Calculated properties

## 4H-silicon carbide, Fe substituting for C, Wyckoff 2a site, 4-fold coordinated by Si, mean neighbour distance 1.89 Å
r2SCAN with HSE06 band edges results
remark: a charge may not be stable; this method missed its lab check
lowest stable charge: -2 e

## A-type lanthanum oxide, Ni interstitial defect
DD-RSH-CAM results
remark: a lower state may be missing; a charge may not be stable; a further charge may be stable; this method missed its lab check
lowest stable charge: -2 e

## fluorite calcium fluoride, Ni interstitial defect
r2SCAN with HSE06 band edges results
remark: a lower state may be missing; a further charge may be stable
lowest stable charge: -2 e

## Si (silicon), substitutional Cd atom
DD-RSH-CAM results
remark: a charge may not be stable
lowest stable charge: -2 e

## ordered Hf0.5Zr0.5O2 (space group No. 65), As interstitial defect
DD-RSH-CAM results
remark: a lower state may be missing; the carriers may be the host's own; a charge may not be stable; this method missed its lab check
lowest stable charge: -5 e

## wurtzite cadmium selenide, Ru substituting for Cd
DD-RSH-CAM results
lowest stable charge: 0.00 e

## ZrO2 (space group Pca21), B on Zr's site
r2SCAN with HSE06 band edges results
remark: this method missed its lab check
lowest stable charge: -1 e

## zinc-blende Ge0.5Si0.5 (space group No. 216), Ba substituting for Si
DD-RSH-CAM results
remark: a further charge may be stable; a charge may not be stable
lowest stable charge: -2 e

## zinc-blende boron phosphide (space group No. 216), Ru interstitial defect
r2SCAN with HSE06 band edges results
remark: a lower state may be missing
lowest stable charge: -1 e

## rhombohedral antimony telluride, Cr interstitial defect
HSE results
remark: a lower state may be missing; a further charge may be stable; this method missed its lab check
lowest stable charge: 0.00 e

## 3R-MoS2 (space group R3m), Ru on Mo's site
r2SCAN+rVV10 with HSE06 band edges results
remark: a lower state may be missing
lowest stable charge: -1 e

## ordered In0.75Al0.25As (space group No. 215), Sn substituting for As, ordered phase of the alloy
HSE results
remark: not checked against measurements
lowest stable charge: -1 e

## monoclinic HfO2 (space group P21/c), Rh on Hf's site
DD-RSH-CAM results
remark: a further charge may be stable
lowest stable charge: -3 e

## ZnTe (zinc telluride), Sn substituting for Zn
DD-RSH-CAM results
remark: a charge may not be stable; a further charge may be stable
lowest stable charge: -2 e

## 2H-WS2 (space group P63/mmc), Pd on W's site
HSE results
remark: a charge may not be stable
lowest stable charge: -2 e

## zircon-type hafnium silicate, Mo substituting for Hf
HSE results
remark: a further charge may be stable; the carriers may be the host's own; a charge may not be stable
lowest stable charge: -4 e

## Al7BN8 (space group No. 8), In substituting for Al, ordered alloy, Wyckoff position 4b, coordinated by 4 N at an average distance of 1.90 Å
HSE results
remark: a charge may not be stable; the carriers may be the host's own
lowest stable charge: -2 e

## 2H-tungsten diselenide, Ge substituting for W
DD-RSH-CAM results
lowest stable charge: -2 e

## ordered Sc0.125Al0.875N (space group No. 8), Mo substituting for Al, ordered-alloy cell, site 2a, N coordination number 4, mean interatomic distance to these N atoms 1.91 Å
HSE results
remark: a charge may not be stable
lowest stable charge: -2 e

## alpha-quartz silica, Ce substituting for Si
r2SCAN with HSE06 band edges results
remark: not checked against measurements
lowest stable charge: -1 e

## B-tantalum pentoxide, Ag substituting for Ta
r2SCAN with HSE06 band edges results
remark: a further charge may be stable
lowest stable charge: -4 e

## ordered Ge0.25Si0.75 (space group No. 115), Cu substituting for Ge, ordered phase of the alloy
DD-RSH-CAM results
remark: a charge may not be stable; a further charge may be stable; this method missed its lab check
lowest stable charge: -2 e

## macedonite (lead titanate), Si substituting for Pb
DD-RSH-CAM results
remark: a lower state may be missing
lowest stable charge: 0.00 e

## β-silicon nitride (space group No. 176), Ti substituting for Si
r2SCAN with HSE06 band edges results
remark: the carriers may be the host's own; a charge may not be stable; this method missed its lab check
lowest stable charge: -2 e

## bixbyite indium oxide, La substituting for In, 24d site, 6-fold O coordination, mean distance 2.19 Å
DD-RSH-CAM results
lowest stable charge: 0.00 e